Computed values

At the HSE06 level, InAsF$_{6}$ [R$\bar{3}$, #148] shows a theoretical smallest direct gap of 5.395 eV.